Computed values

the elementary step BHI₂* + * → BHI* + I* on Mo(321) was studied in RPBE//rev-vdW-DF2 (remark: no saddle, as the path falls straight to the products; further bonds break past the saddle), where its maximum energy along the proposed reaction path, relative to the adsorbed reactant equals 0.10 eV and its E_max of the proposed path vs. gas-phase reactant equals -0.43 eV.

Within r2SCAN+rVV10//rev-vdW-DF2, the reaction Ir(MeCp)(cod)* → Ir(cyclo[CCH2CH2CHCHCH2CH2CH])(MeCp)* + H* on Ir(111) (cod: 1,5-cyclooctadiene) (remark: the same calculation in rev-vdW-DF2 missed its lab check; no saddle was found on the path) is found to have a maximum energy along the proposed reaction path, relative to the adsorbed reactant of 0.13 eV and an E_max of the proposed path vs. gas-phase reactant of -1.52 eV.

the reaction SiI* → I* + Si* on Mo/Si-terminated tetragonal MoSi2(110) was studied in RPBE//rev-vdW-DF2 (remark: no saddle, as the path falls straight to the products), where its maximum energy along the proposed reaction path, relative to the adsorbed reactant equals 0.08 eV.

the elementary step HCO* + * → CO* + H* on Ru(0001) was studied in optB88-vdW//rev-vdW-DF2 (remark: the same calculation in rev-vdW-DF2 missed its lab check; no saddle, as the path falls straight to the products), where its maximum energy along the proposed reaction path, relative to the adsorbed reactant equals 0.09 eV.